DFT results

Task: estimate the RPBE//r²SCAN+rVV10 result for the reaction Zr(OiPr)2* + iPrOH(g) → Zr(OiPr)3* + H* (on O) at a top Zr atom (originally bonded to 6 O) on adsorbate-free m-ZrO₂(1̄11) (A = 1.33 nm² per surface cell) (remark: not checked against measurements; a state may be metastable; crowded by its periodic images).
Answer: reaction energy of the ligand's uptake 0.53 eV